Computed values

Calculations on YAlSi (Cmcm, no. 63) with GGA-PBE yield a formation energy of -0.64 eV/atom.